Compound & Symmetry & Functional & Remark & Hill shear modulus [GPa] & Aggregate Young's modulus Y (VRH) [GPa] & Elastic tensor component C11 [GPa] & Elastic tensor component C12 [GPa] & Elastic tensor component C13 [GPa] & Elastic tensor component C33 [GPa] \\
\hline
Ni7Ga & I4/mmm & r2SCAN meta-GGA & doubtful & 94.58 & 246.1 & 284.0 & 167.8 & 168.5 & 279.5 \\
Mg5BeSSe5 & R3 & PET-MAD-S 1.6 (machine-learned potential) & - & 20.56 & 54.50 & 82.86 & 40.73 & 34.44 & 82.85 \\